Simulation summary

We ran HLE17 on AgRu2Al3In in Amm2, #38 (ε_biax = +3.6% in the (001) plane) and found that its near-Fermi-level density of states (DOS, window half-width ≈ 0.4 eV) is 0.438 states/eV per atom.